Nb3N2 (C2/c)
functional: r2SCAN
density: 8.23 g/cm3
energy relative to competing phases: 63 meV/atom
cohesive energy (E_coh): 6.88 eV per atom
N(E_F): 0.53 per eV per atom

tetradymite (Bi₂Te₂S) (R-3m), (0001) slab
functional: r²SCAN+D4
ionization energy: 5.50 eV

Co₂VO₄ (Pmn2₁)
functional: r²SCAN+U
modulus of rigidity: 39 GPa
Young's modulus: 110 GPa

Ca2Ge3O8 (R-3m)
functional: r²SCANh
computed VBM–CBM gap: 4.36 eV

Mo2MnB2 (P4/mbm), double counting: fixed, bands: r2scan, kelvin: 600
functional: r²SCAN+DMFT at 600 K with a fixed double counting
proportion of states on the magnetic ions at the poorer edge of the DMFT band gap, defined as 0 if the gap is absent or set by a broad band: 0.00 %

InPaO₄ (Pbcn)
functional: HSE06
computed lowest direct bandgap: 4.88 eV

SnGeS₃ (C2/m)
functional: rev-vdW-DF2
magnetic moment per atom: 0.00 Bohr magnetons per atom

VCr₂Cu (P2₁/m)
functional: r2SCAN
magnetic moment per atom: 0.00 Bohr magnetons per atom

Sr₂HfRuO₆ (I4/m)
functional: r2SCAN
mean atomic volume: 12.9 Å^3/atom

V₅O₆ (P3₁12)
functional: r2SCAN
density: 5.25 g/cm3
energy relative to competing phases: 6 meV/atom
cohesive energy (E_coh): 6.13 eV per atom

LuFeCo (Imma)
functional: r2SCAN
mean atomic volume: 15.3 Å^3/atom

BaZr(BO3)2 (R-3)
functional: HSE06
computed lowest direct bandgap: 6.05 eV